- YFe2BSi [I4mm], (100) surface, 7.4 Å film: MGGAC density of states within about 0.2 eV of the Fermi level 0.383 states/eV per atom, spin polarisation near the Fermi level 33.92 %, largest spin moment on one atom 2.715 μB
- LuPb2 [I4/mmm]: vdW-DF2 density of states within about 0.2 eV of the Fermi level 0.966 states/eV per atom, mean Fermi velocity 5.700 10⁵ m/s
- Ca4Al3Si [Pmm2], neutral H interstitial, 32-atom cell, from the pure elements: LDA (remark: doubtful: it includes the strain energy of another functional's geometry) defect formation energy -0.8 eV
- CrNi₄ [I4/m, No. 87], (001) facet, film 6.9 angstroms in thickness: PBEsol net moment 0.3 μB/atom
- CuAg₃Cd₂Si₂S₄Te₄ [C2, No. 5]: PBEsol volume 25 Å³/atom
- TaMoWReSe₈ [Pmm2, No. 25]: r2SCAN+D3(BJ) mean distance from W to its 6 nearest neighbours 2.537 Å
- HfPtGa₆ [R3̄m, No. 166]: PBEsol density of states within about 0.4 eV of the Fermi level 0.296 states/eV per atom, shear modulus (Hill average) 45.47 GPa, Young's modulus (Hill average) 118.2 GPa, elastic constant C11 223.7 GPa, elastic constant C12 70.54 GPa, elastic constant C13 61.44 GPa
- SrBeAsH [P3m1, No. 156]: SevenNet-0 (machine-learned potential) volume 17 Å³/atom
- SiGe [Amm2], neutral Ge interstitial, under +1.5% of biaxial strain in the (10-10) plane, 32-atom cell, Ge-rich: optB86b-vdW (remark: doubtful: it includes the strain energy of another functional's geometry) defect formation energy 2.8 eV
- SrNi2ZnF8 [Cmmm]: HSEsol (remark: doubtful) hole mass (harmonic mean over directions) 7.456 m_e
- ordered BaInAs₀.₂₅P₀.₇₅ [Pm, No. 6]: HSE06 density of states within about 0.4 eV of the Fermi level 0.130 states/eV per atom
- CoPtNi₂Al₂ [P4mm, No. 99], substitutional Cu impurity at the Co site, substitution level 1/4: HSE06 density of states within about 0.4 eV of the Fermi level 0.323 states/eV per atom, spin polarisation near the Fermi level -5.05 %, net spin moment of the cell 6.39 μB, largest spin moment on one atom 1.963 μB
- Fe₅Co₆Al [Immm, No. 71], (001) facet, film 17.9 angstroms in thickness: PBEsol mean distance to the nearest neighbour 2.400 Å, distance between the film's outermost nuclei 15.97 Å, shortest distance between two atoms 2.329 Å
- ilmenite-type ZnSnO3 [R-3], Mg substituting for Sn, 1 in 8: r2SCAN+rVV10 net spin moment of the cell 2 μB, largest spin moment on one atom 0.200 μB
- LaBiO2Te [I4mm], neutral La vacancy, 25-atom cell: HSE06 (remark: doubtful: the cell, or its vacuum, may be too small for this result) mean outward shift of the defect site's first shell of neighbours 0.075 Å, largest shift of a host atom 0.609 Å
- Au₄In₄Bi₃Sb [Cm, No. 8], neutral In-on-Au antisite (next to 5 In and 3 Sb), 36-atom simulation cell: r2SCAN density of states within about 0.4 eV of the Fermi level 0.381 states/eV per atom
- TaW₂MoN₄ [P6̄m2, No. 187]: AM05 density of states within about 0.2 eV of the Fermi level 0.339 states/eV per atom
- Mg₂Pd₃Zn₄ [C2/m, No. 12], (001) facet, film 15.0 angstroms in thickness: PBEsol density of states within about 0.2 eV of the Fermi level 0.324 states/eV per atom
- scheelite-type BaWO₄ [I4₁/a, No. 88]: PET-OMat-S (machine-learned potential) elastic constant C44 23.06 GPa, Poisson's ratio (Hill average) 0.315, longitudinal speed of sound in a polycrystal 3.740 km/s, transverse speed of sound in a polycrystal 1.943 km/s, elastic Debye temperature 248.5 K
- Sn2S3Se, I substituting for Se in a sheet, 1 in 6: r2SCAN lattice constant a 7.470 Å, lattice constant b 12.89 Å, height between the outermost atoms 3.668 Å, mean distance from the doped site to its 3 nearest neighbours 3.085 Å, change in area per atom 0.900 %
- Te₃As₄ [R3̄m, No. 166]: LDA (remark: doubtful) density of states within about 0.4 eV of the Fermi level 0.244 states/eV per atom
- Au₈Ag₃, (100)-oriented film, film thickness ~13 Å, {510}-oriented with respect to the parent cubic axes, Cu in place of the outermost Au: r2SCAN work function 4.7 eV
- Ni3Au2CuSn6 [P-3m1], (10-10) surface, 10.6 Å film: HSE06 (remark: doubtful: it includes the strain energy of another functional's geometry) surface energy 1.0 J/m2
- Ag₃GeS₄ [Pmn2₁, No. 31]: HSE06 (remark: doubtful: it includes the strain energy of another functional's geometry) energy of formation -0.2 eV/atom
- ordered MgCu₂Si₀.₅Ge₀.₅S₃Se [Cm, No. 8]: HSE06 energy of mixing from MgCu2SiS3Se and MgCu2GeS3Se in the Cm structure 1.017 meV/atom
- CoPtCu₄Al [Pm, No. 6]: PBEsol energy of formation -0.1 eV/atom
- In3GaAlAs3Sb2 [Cm]: r2SCAN energy of formation -0.3 eV/atom
- B₂NP [P4̄m2, No. 115], (100) facet, film 13.0 angstroms in thickness: TPSS calculated band gap 0.2 eV
- TaSeTe [P3m1, No. 156], freestanding sheet, 1-layer-thick film: TM (remark: doubtful) work function 4.7 eV
- Sc₂Ir₆B [Fm3̄m, No. 225], (111) facet, film 18.4 angstroms in thickness: r2SCAN+SOC work function 5.2 eV
- Nb₃WSeTe₇ [Cm, No. 8], substitutional As impurity at the Se site, substitution level 1/4: rMS-RPBEl (remark: doubtful: it includes the strain energy of another functional's geometry) substitution energy 0.9 eV
- Ti₃SiCN [P3̄m1, No. 164], neutral B interstitial defect, 48-atom simulation cell: SCAN+rVV10 density of states within about 0.4 eV of the Fermi level 0.351 states/eV per atom